DFT results

Compound; Space group; System; Functional; Mean atomic volume [A^3/atom]
Ti4WCo3; P4/mmm; -; HSE06; 14
GaAgP₂Se₄S₂; No. 5; -; LDA; 21
Sc2GaN3; P2/m; -; PBEsol; 11
NbCo2Zn; Fm-3m; -; PBEsol; 12
Al₄V₄Nb₃Ta; No. 25; under biaxial strain of +1% in the (001) plane; r²SCAN; 16
BeSr₂N₂; No. 139; -; r²SCAN; 17
VNa₃S₃Se; No. 160; -; PBEsol; 40
AgPd₃; No. 65; -; PBEsol; 15